DFT results

| Crystal | System | Functional | Remark | Energy of the activated complex relative to the reactant in the gas phase [eV] |
|---|---|---|---|---|
| the reaction Si2H6* → SiH3SiH2* + H* on Si-terminated C54-TiSi2(111) precovered with 10.3 CH3 per nm² | 1.36 nm² cell | optB88-vdW//rev-vdW-DF2 | the same calculation in rev-vdW-DF2 missed its lab check on clean surfaces' barriers; the layer has a lower arrangement that the search missed; the surface itself rearranges; counts from the reactant's rearranged layer; may include a further rebuilding of the surface; the barrier may be too low, as DFT didn't follow the whole path | 1.86 |